Simulation summary

(1 0 2) CuGaSi2As4 surface in I-4, tetragonal; r²SCAN+rVV10 (remark: may be polar); surface energy σ 0.96 J/m²